compound & functional & remark & result \\
\hline
YH2 (110) (Fm-3m) on ZnGa2Se4 (100) (I-4) & r²SCAN+rVV10 & this method failed a lab check: work of separation & ideal work of separation (W_sep) 1.11 J/m2 \\
Al (111) (Fm-3m) on BaSe (100) (Fm-3m) & r²SCAN+rVV10 & - & d_min (film–substrate) 2.54 Å; interface dipole potential step ΔV 1.51 eV \\
La2Zr2O7 pyrochlore(110) surface & r²SCAN & - & specific surface energy 1.34 J/m2 \\
CuAlS2 (101) (I-42d) on SnO2 (100) (P42/mnm) & r²SCAN+rVV10 & - & ideal work of separation (W_sep) 1.35 J/m2; d_min (film–substrate) 1.74 Å; interface dipole potential step ΔV -0.584 eV \\